Sn₄Ag₃Ni₅Zr₄ (P-43m); DFT-PBEsol; lowest zone-center optical phonon frequency (negative if imaginary) -36.21 cm-1